1. triclinic CaMgP2Te3Se3 (space group P1): SCAN (remark: doubtful: it includes the strain energy of another functional's geometry) energy relative to the composition-weighted average of CaMgP2Se6 and CaMgP2Te6 in their R3 forms 9.169 meV per atom